1. PF adsorbate on the Al/Co-terminated CoAl(110) facet: RPBE//rev-vdW-DF2 (remark: the same calculation in rev-vdW-DF2 missed its lab check) formation energy (against HF(g), PH3(g) and H2(g)) -1.41 eV
2. gas-phase dissociation TeCl(NHMe)⁻ → Te(NHMe)⁻ + Cl: ωB97M-V//ωB97X-D3(BJ) (remark: not checked against measurements) dissociation energy at 0 K 2.67 eV
3. gas-phase reaction LaCp2Me → LaCp2 + Me: a collision-limit estimate on PBE0-D3(BJ) (remark: not checked against measurements) log10 of an upper bound on the high-pressure rate constant in s⁻¹ (200 °C) -11.4, log10 of an upper bound on the high-pressure rate constant in s⁻¹ (300 °C) -6.6, log10 of an upper bound on the high-pressure rate constant in s⁻¹ (400 °C) -3.2
4. MFM capacitor at V = 0 (film: Pca21 Hf0.5Zr0.5O2 (111), both electrodes: Ru (0001)), 6 cation planes thick, ordered alloy, at -1% biaxial strain, hcp Ru strained to fit the film, abrupt single-domain model, polarization counted from cubic fluorite: r2SCAN+rVV10 (remark: this method missed its lab check; includes any change in the interface's bonding) change in the electron barrier on polarization switching (pointing away from the electrode minus toward it) -0.23 eV, change in the electron barrier on polarization switching (pointing away from the electrode minus toward it, scaled to a thick film) -0.21 eV, effective screening length -0.027 Å
5. the gas-phase dissociative ionization e⁻ + InH2(OSiMe3) → InH2 + OSiMe3⁺ (rearranged) + 2 e⁻: B2GP-PLYP-D3(BJ)//ωB97X-D3(BJ) (remark: not checked against measurements) thermochemical threshold energy at 0 K 10.14 eV
6. reaction Ni(CH2CHCH2)(Cp)* → Ni(cyclo[CCHCHCHCH])(CH2CHCH2)* + H* on Al/Ni-terminated NiAl(110): rev-vdW-DF2 C-H distance in the transition state (breaking bond) 1.47 Å, magnitude of the transition state's imaginary frequency (rigid slab) 699 cm-1, net Bader charge on the adsorbate in the transition state -0.32 e, zero-point correction to the forward barrier -0.17 eV
7. Pt2NiGe [Fmmm], r2SCAN structure, axes a < b < c: PBEsol product ρλ of resistivity and mean free path (constant mean free path, along a) 53.6 ×10⁻¹⁶ Ω m², product ρλ of resistivity and mean free path (constant mean free path, along b) 42.4 ×10⁻¹⁶ Ω m², product ρλ of resistivity and mean free path (constant mean free path, along c) 50.1 ×10⁻¹⁶ Ω m², product ρλ of resistivity and mean free path (constant mean free path, from the conductivity's mean over directions) 48.2 ×10⁻¹⁶ Ω m²
8. clean Cu(111) surface, reaction HfCp(NMe2)3 → C11H22HfN3* + H* (by C-H scission; HfCp(NMe2)3 = (cyclopentadienyl)tris(dimethylamido)hafnium) at a full inhibitor layer of hexanethiol (bound by HexSH → C6H13S* + ½ H2; 6.1 per nm²), 1.48 nm² cell, gas at 10 Pa: transition-state theory on optB88-vdW//r2SCAN+rVV10 (remark: not checked against measurements; a surface atom is drawn up, over an unknown barrier; from a constrained structure, not a true saddle; its electronic state is in doubt; the final products' energy is unknown; with estimated vibrations) log10 of the net rate per site in s⁻¹, ignoring competing reactions (150 °C) -48.8, log10 of the net rate per site in s⁻¹, ignoring competing reactions (250 °C) -40.0, log10 of the net rate per site in s⁻¹, ignoring competing reactions (350 °C) -34.0